crystal & space group & method & result \\
\hline
triclinic KTlCuBr6 & P1, #1 & r2SCAN+rVV10 & me* 11.00 m_0 \\
hilgardite-type Eu2B5O9Br & - & r2SCAN shifted to the HSE06 gap & long-wavelength index of refraction 1.70; electronic part of the relative permittivity (εel) 2.88; refractive index at 589 nm 1.72; optical birefringence (λ → ∞) 0.021; refractive-index anisotropy at 589 nm 0.030; Abbe's number 33 \\